Simulation summary

Task: estimate the r2SCAN result for Hf3Cu4Zn2 [C2/m].
Answer: R at λ = 450 nm 52 %, R at λ = 550 nm 62 %, R at λ = 633 nm 60 % and R at λ = 650 nm 59 %

Q: What does r2SCAN give for the magnesium ruthenium arsenide MgRuAs [P-62m]?
A: The R at λ = 450 nm is 45 %, the R at λ = 550 nm is 48 %, the R at λ = 633 nm is 50 % and the R at λ = 650 nm is 49 %.

Task: estimate the r2SCAN result for intermetallic ZrPd4Zn2In [P4/mmm].
Answer: R at λ = 450 nm 49 %, R at λ = 550 nm 43 %, R at λ = 633 nm 40 % and R at λ = 650 nm 42 %

Task: estimate the r2SCAN result for intermetallic SrNi2Zn2 [I4/mmm].
Answer: R at λ = 450 nm 60 %, R at λ = 550 nm 58 %, R at λ = 633 nm 62 % and R at λ = 650 nm 62 %

Q: What does r2SCAN give for Y2NiIn8 [P4/mmm]?
A: The R at λ = 450 nm is 65 %, the R at λ = 550 nm is 67 %, the R at λ = 633 nm is 65 % and the R at λ = 650 nm is 64 %.

Task: estimate the r2SCAN result for intermetallic LaNi6Sn6 [Immm].
Answer: R at λ = 450 nm 46 %, R at λ = 550 nm 47 %, R at λ = 633 nm 51 % and R at λ = 650 nm 52 %

Task: estimate the r2SCAN result for intermetallic LaAu3In4 [P4/mmm].
Answer: R at λ = 450 nm 62 %, R at λ = 550 nm 59 %, R at λ = 633 nm 60 % and R at λ = 650 nm 60 %

Q: What does r2SCAN give for intermetallic Mg3Pd4Ag [R-3m]?
A: The R at λ = 450 nm is 55 %, the R at λ = 550 nm is 60 %, the R at λ = 633 nm is 61 % and the R at λ = 650 nm is 63 %.